Calculated properties

Ni2ZrSn (Fm-3m) was studied in r2SCAN meta-GGA, where its permittivity at 633 nm (ε1) equals 10 and its permittivity at 633 nm (ε2) equals 14. La3Cu4Ga2 (C2/m) was studied in r2SCAN meta-GGA, where its permittivity at 633 nm (ε1) equals -8.9 and its permittivity at 633 nm (ε2) equals 17. Within r2SCAN meta-GGA, CaPtSn2 (P21/m) is found to have a permittivity at 633 nm (ε1) of 2.4 and a permittivity at 633 nm (ε2) of 13. Within r2SCAN meta-GGA, LaNiIr (C2/m) is found to have a permittivity at 633 nm (ε1) of 4.1 and a permittivity at 633 nm (ε2) of 26. Within r2SCAN meta-GGA, antiperovskite Lu3AlC (Pm-3m) is found to have a permittivity at 633 nm (ε1) of 11 and a permittivity at 633 nm (ε2) of 13. VYSi (P4/nmm, tetragonal) was studied in r2SCAN meta-GGA, where its permittivity at 633 nm (ε1) equals 4.2 and its permittivity at 633 nm (ε2) equals 22. In3Hf2Mg3 (Pmmm, orthorhombic) was studied in r2SCAN meta-GGA, where its permittivity at 633 nm (ε1) equals 2.9 and its permittivity at 633 nm (ε2) equals 25. CaCuZnGe2 (I-4m2) was studied in r2SCAN meta-GGA, where its permittivity at 633 nm (ε1) equals 2.0 and its permittivity at 633 nm (ε2) equals 17.